GeBi₂Te₄ (space group R-3m), Nb incorporated on the Bi sublattice (NbBi), 1/8 substitution by MS2 → M_tot per cell 2 μB, largest local magnetic moment (spin contribution) 1.608 μB
ordered InP₀.₇₅Sb₀.₂₅ (space group R3m), neutral missing P atom (VP) (site 3 of 3), 32 atoms/cell by HSE06 hybrid DFT (remark: doubtful) → M_tot per cell 0.250 μB, largest local magnetic moment (spin contribution) 0.034 μB
TiNi₇ (space group P-6m2), neutral missing Ni atom (VNi) (site 2 of 3), 24 atoms/cell by r2SCAN meta-GGA (remark: doubtful) → M_tot per cell 6.952 μB
KCrO₂ (space group P6₃/mmc), neutral missing O atom (VO), 32 atoms/cell by TM (remark: not the ground state; doubtful: the run may have ended in a false, metastable or unconverged electronic or spin state) → M_tot per cell 20 μB, largest local magnetic moment (spin contribution) 2.812 μB
K₂H₆SnO₆ (space group R-3), neutral missing H atom (VH), 60 atoms/cell by v2-sregTM → M_tot per cell 1.001 μB, largest local magnetic moment (spin contribution) 0.675 μB
Ba₃Au₂Zn₂As₄ (space group P-3m1), Mg incorporated on the Au sublattice (MgAu), 1/6 substitution by r2SCAN0 (remark: doubtful) → M_tot per cell 0.000 μB, largest local magnetic moment (spin contribution) 0.001 μB
ScSbO4 (space group I41md), neutral Sc vacancy, 24-atom cell by MS-B86bl → M_tot per cell 3 μB, largest local magnetic moment (spin contribution) 0.682 μB
chalcopyrite ZnSnAs₂, Na incorporated on the Zn sublattice (NaZn), 1/8 substitution by HISS (remark: doubtful) → M_tot per cell 1 μB
LaOH (space group F-43m), neutral Li interstitial, 24-atom cell by HSE06 hybrid DFT (remark: doubtful) → M_tot per cell 1 μB
ordered VW₀.₅Mo₀.₅Te₄ (space group P3m1), Ta incorporated on the Mo sublattice (Ta_Mo), 1/4 substitution by rVV10 (remark: doubtful: the moment doesn't fit the electron count, so bands are partly filled on this k-mesh) → M_tot per cell 7.473 μB, largest local magnetic moment (spin contribution) 1.038 μB
ZrCl₂I₂ (space group P2/c), Se incorporated on the Cl sublattice (SeCl), 1/12 substitution by r2SCAN+D3(BJ) → M_tot per cell 1 μB, largest local magnetic moment (spin contribution) 0.432 μB
antiperovskite Ba₃SnO, Cl incorporated on the O sublattice (ClO), 1/8 substitution by r2SCAN meta-GGA (remark: doubtful) → M_tot per cell 0.003 μB, largest local magnetic moment (spin contribution) 0.000 μB
Na₂FeSe₂ (space group Ibam), neutral missing Na atom (VNa), 30 atoms/cell by HISS (remark: not the ground state) → M_tot per cell 25 μB, largest local magnetic moment (spin contribution) 3.814 μB
Sc4Al3N7 (space group Cm), neutral Al vacancy (site 3 of 3), 42-atom cell by r2SCAN meta-GGA (remark: doubtful: the moment doesn't fit the electron count, so bands are partly filled on this k-mesh) → M_tot per cell 1.518 μB, largest local magnetic moment (spin contribution) 0.387 μB
K₂TeI₄ (space group I4/mmm), neutral missing I atom (VI), 28 atoms/cell by PBEsol+SOC → M_tot per cell 0.914 μB, largest local magnetic moment (spin contribution) 0.284 μB, maximum absolute local orbital moment 0.029 μB
Mg₂PbF₆ (space group P-31m), neutral missing F atom (VF), 27 atoms/cell by GGA-PBEsol → M_tot per cell 1 μB, largest local magnetic moment (spin contribution) 0.236 μB
Sr₃Ga₃Ge₂TaO₁₄ (space group P321), Pb incorporated on the Ga sublattice (PbGa), 1/6 substitution by rMS-RPBEl → M_tot per cell 0.999 μB, largest local magnetic moment (spin contribution) 0.260 μB
RbPS₃ (space group Immm), neutral S-on-P antisite defect (SP), 40 atoms/cell by GGA-PBEsol → M_tot per cell 1 μB, largest local magnetic moment (spin contribution) 0.182 μB
fergusonite YNbO₄, C incorporated on the O sublattice (CO) (4-fold site), 1/16 substitution by mBEEF → M_tot per cell 2 μB, largest local magnetic moment (spin contribution) 0.737 μB
InGaAl₄As₆ (space group P3m1), neutral missing As atom (VAs) (site 3 of 6), 48 atoms/cell by DFT-LDA (remark: doubtful: the moment doesn't fit the electron count, so bands are partly filled on this k-mesh) → M_tot per cell 0.556 μB, largest local magnetic moment (spin contribution) 0.034 μB
β-TeO₃, Mn incorporated on the Te sublattice (MnTe), 12.5% Mn doping by GGA-PBEsol → M_tot per cell 1 μB, largest local magnetic moment (spin contribution) 1.123 μB
GdTlS₂ (space group R-3m), P incorporated on the S sublattice (PS), 12.5% P doping by GGA-PBEsol (remark: doubtful) → M_tot per cell 27.56 μB, largest local magnetic moment (spin contribution) 6.919 μB
Sr₆PdNi (space group P-31c), Pt incorporated on the Pd sublattice (PtPd), 1/4 substitution by r2SCAN meta-GGA (remark: doubtful) → M_tot per cell 0.000 μB
NbVO₅ (space group Pmn2₁), Mo incorporated on the Nb sublattice (Mo_Nb), 12.5% Mo doping by rMS-RPBEl → M_tot per cell 1.001 μB, largest local magnetic moment (spin contribution) 0.923 μB
Ga₃BN₃P (space group P3m1), neutral missing Ga atom (VGa) (site 1 of 3), 32 atoms/cell by r2SCAN meta-GGA (remark: doubtful: the moment doesn't fit the electron count, so bands are partly filled on this k-mesh) → M_tot per cell 2 μB, largest local magnetic moment (spin contribution) 0.538 μB
ordered Ga₀.₂Al₀.₈P₀.₂Sb₀.₈ (space group Cm), neutral Al-on-Sb antisite defect (AlSb) (next to 3 Al and 1 Ga), 30 atoms/cell by DFT-LDA → M_tot per cell 0.001 μB, largest local magnetic moment (spin contribution) 0.000 μB
cubic BaZrO3 (space group Pm-3m), Gd substituting for Ba, 12.5% Gd by GGA-PBEsol (remark: doubtful) → M_tot per cell 6.646 μB, largest local magnetic moment (spin contribution) 6.667 μB
w-InN, neutral missing In atom (VIn), 36 atoms/cell by r2SCAN+rVV10 → M_tot per cell 3.074 μB, largest local magnetic moment (spin contribution) 0.538 μB
monoclinic LaNbO₄, Lu incorporated on the Nb sublattice (LuNb), 1/4 substitution by PBEsol+SOC → M_tot per cell 1.978 μB, largest local magnetic moment (spin contribution) 0.490 μB, maximum absolute local orbital moment 0.041 μB
RbHg₂F₅ (space group Immm), Cu incorporated on the Hg sublattice (CuHg), 1/10 substitution by r2SCAN+D3(BJ)-ATM → M_tot per cell 1 μB, largest local magnetic moment (spin contribution) 0.770 μB
Y₇RuO₁₂ (space group P-1), well-separated dopants by GGA-PBEsol → M_tot per cell 2 μB, largest local magnetic moment (spin contribution) 0.695 μB
Li2BaNb2O7 (space group I4/mmm), neutral Nb-on-Li antisite, 24-atom cell by GGA-PBEsol (remark: doubtful: the moment doesn't fit the electron count, so bands are partly filled on this k-mesh) → M_tot per cell 0.672 μB, largest local magnetic moment (spin contribution) 0.203 μB